Task: estimate the r2SCAN result for Ni3Cu [Pm-3m, cubic].
Answer: mean Bader atomic volume of nickel 10.8 Å^3 and mean Bader atomic volume of copper 10.5 Å^3

Q: What does r2SCAN give for Ta2CoSi2 [C2/m]?
A: The mean Bader atomic volume of tantalum is 14.4 Å^3, the mean Bader atomic volume of cobalt is 12.6 Å^3 and the mean Bader atomic volume of silicon is 14.2 Å^3.

Q: What does r2SCAN give for KZn4As3 [R-3m, rhombohedral]?
A: The mean Bader atomic volume of potassium is 21.3 Å^3, the mean Bader atomic volume of zinc is 15.9 Å^3 and the mean Bader atomic volume of arsenic is 29.9 Å^3.

Q: What does r2SCAN give for CaMg3Sn2 [C2/m, monoclinic]?
A: The mean Bader atomic volume of calcium is 16.9 Å^3, the mean Bader atomic volume of magnesium is 9.9 Å^3 and the mean Bader atomic volume of tin is 55.3 Å^3.

Q: What does r2SCAN give for TlCrS2 [P21/m]?
A: The mean Bader atomic volume of thallium is 28.8 Å^3, the mean Bader atomic volume of chromium is 9.7 Å^3 and the mean Bader atomic volume of sulfur is 23.8 Å^3.

Task: estimate the r2SCAN result for Pd12GaSb3 [P4/mmm, tetragonal].
Answer: mean Bader atomic volume of palladium 15.8 Å^3, mean Bader atomic volume of gallium 12.4 Å^3 and mean Bader atomic volume of antimony 17.1 Å^3

Task: estimate the r2SCAN result for Sc3MnPt4 [P4/mmm].
Answer: mean Bader atomic volume of scandium 9.9 Å^3, mean Bader atomic volume of manganese 10.9 Å^3 and mean Bader atomic volume of platinum 23.9 Å^3

Q: What does r2SCAN give for CuScSe2 [Pnma, orthorhombic]?
A: The mean Bader atomic volume of copper is 14.0 Å^3, the mean Bader atomic volume of scandium is 10.8 Å^3 and the mean Bader atomic volume of selenium is 29.1 Å^3.